α-cristobalite SiO2(101) surface with 4.9 single silanol groups per nm², band of the bend of OH bonded to Hf and Si (mixed with the Si-O stretch of OH bonded to Si; bend of OH bonded to Si; 2 modes per cell) at the reacting site before the step Hf-O-H* + Hf(NMe2)4 → Hf-O-Hf(NMe2)3* + HNMe2 (earlier: HfCl4 binds at O-H and loses Cl as HCl, then H2O replaces the grafted group's Cl with OH, releasing HCl (three times)), simulation cell of 1.6 nm² by r2SCAN+rVV10 (remark: such values missed their lab check in r2SCAN+rVV10) -> harmonic wavenumber of the lowest mode in the band 996 cm⁻¹, maximum harmonic wavenumber among the band's modes 1015 cm⁻¹, harmonic wavenumber ν̃ probed by a surface-normal electric field 996 cm⁻¹, harmonic frequency for in-plane polarization 1005 cm⁻¹
pristine CuO(111) surface, reaction Cu* + H(Me2amd)(g) → Cu(Me2amd)* + H* (on O) (Me2amd = N,N'-dimethylacetamidinate) at a top Cu atom (originally bonded to 3 O), cell area 1.39 nm² by RPBE//r2SCAN+rVV10 (remark: not checked against measurements; its electronic state is in doubt; r2SCAN+rVV10 distorts this crystal's cell) -> reaction energy of ligand uptake -0.57 eV
GaN, nearest-neighbor N_{i}–Al_{Ga} pair, charge +1, Cs symmetry, local vibrational mode: the 5th highest of 6, in a phonon gap by r²SCAN -> vibration angle of the defect's Al atom with respect to the c-axis 89 deg
Al2O3 on (0001) 4H-SiC, O atom (bonded to 4 Al at 1.88 to 2.02 Å; 4.5 Å from the defect's centre; 2.8 Å into the amorphous Al2O3 from the interface at the Si face (0001) of 4H-SiC) at interstitial H (charge +1; 1.2 Å into the amorphous Al2O3 from the interface at the Si face (0001) of 4H-SiC) in a stack by r2SCAN ΔSCF on HSE06 geometries (remark: atoms' shifts narrowly missed their lab check; one small model of the interface) -> O 1s binding energy shift relative to the average inside the defect-free amorphous Al2O3 0.10 eV